## orthorhombic Al<sub>5</sub>As<sub>2</sub>P<sub>2</sub>Sb (Imm2)
PBEsol+D3 results
remark: doubtful: it includes the strain energy of another functional's geometry
energy of mixing from Al5As4Sb and Al5P4Sb in the Imm2 structure: 2.435 meV/atom

## tetragonal AgTi<sub>2</sub> (I4/mmm)
r2SCAN+SOC results
density of states within about 0.4 eV of the Fermi level: 0.731 states/eV per atom

## Ti4NbMo3C4 (R3m), neutral Nb-on-Mo antisite, 24-atom cell
DFT (r2SCAN) results
density of states within about 0.4 eV of the Fermi level: 0.736 states/eV per atom

## orthorhombic LaAt<sub>3</sub> (Cmcm), two-dimensional (2D) nanosheet, number of layers: 1
rVV10 results
formation energy: -1.39 eV per atom

## coesite (SiO2) (C2/c), Mg substituting for Si (site 2 of 2), 1 in 8
B3PW91 results
theoretical widest gap near the Fermi level: 4.907 eV
theoretical gap between filled and empty levels: 2.184 eV
net spin moment of the cell: 2 μB
largest spin moment on one atom: 0.645 μB
observed: undoped SiO2 (amorphous): band gap 8.9 eV (approximate)

## MgZn3SSe3 (Cm), Au substituting for Mg, 1 in 4
AM05 results
remark: doubtful: it includes the strain energy of another functional's geometry
substitution energy: 3.78 eV

## monoclinic Au<sub>2</sub>Pd<sub>6</sub>Pt (C2/m)
EAM (force field) results
volume: 15.2 Å³ per atom

## tetragonal Al<sub>3</sub>NP<sub>2</sub> (P-4m2), Te substitutional on P (site 3 of 3), sublattice concentration 1/16
DFT (r2SCAN) results
remark: doubtful
net spin moment of the cell: 0.111 μB
largest spin moment on one atom: 0.002 μB

## tetragonal Bi<sub>5</sub>Ba<sub>8</sub>Te (I-4), Mn substitutional on Bi (site 2 of 2), sublattice concentration 1/10
DFT (r2SCAN) results
substitution energy: 3.24 eV

## trigonal Al<sub>6</sub>Cu<sub>3</sub>Rh (P3m1)
hybrid DFT (HSE06) results
theoretical band gap: 0.00 eV

## orthorhombic AuKSe (Cmcm), Mg substitutional on Au, sublattice concentration 1/8
mBEEF results
remark: doubtful: it includes the strain energy of another functional's geometry
substitution energy: 0.44 eV

## trigonal Zn<sub>2</sub>Cd<sub>2</sub>SSe<sub>3</sub> (P3m1)
hybrid DFT (HSE06) results
theoretical widest gap near the Fermi level: 1.903 eV
theoretical gap between filled and empty levels: 1.903 eV